Simulation summary

Hg8Sb3O4F15 (P1)
functional: HSE
computed E_g: 3.36 eV

Y2CI2 (P-3m1)
functional: HSE
computed E_g: 1.17 eV

KAuSe2 (P4/mbm)
functional: HSE
computed E_g: 1.59 eV

MoSb2O6 (Pc)
functional: r2SCAN+rVV10
computed E_g: 1.90 eV

ScTaO3F2 (C2/c)
functional: HSE
computed E_g: 4.41 eV

TaCu2KS4 (Ama2)
functional: HSE
computed E_g: 3.00 eV

rock-salt LaP (Fm-3m)
functional: r²SCAN
computed E_g: 0.10 eV

KInI2Br2 (Cc)
functional: evGW0
computed E_g: 5.28 eV